DFT results

## wurtzite beryllium oxide, P_O
r2SCAN results
distance from the P atom to its nearest neighbour, Be (charge 0): 1.93 Å
displacement of the P atom from the lattice site (charge 0): 0.07 Å
distance from the P atom to its nearest neighbour, Be (charge -1): 1.89 Å
displacement of the P atom from the lattice site (charge -1): 0.01 Å